Simulation summary

ordered In0.75Ga0.25As0.5P0.5 [Amm2, no. 38] by DFT (PBE) -> energy of mixing from In3GaP4 and In3GaAs4 in the Amm2 structure 7.245 meV/atom